1. Al₂BAs₃ in #44, sheared by +1.5% between the [001] and [100] axes: GW (G0W0 from r2SCAN) calculated min. direct gap 1.829 eV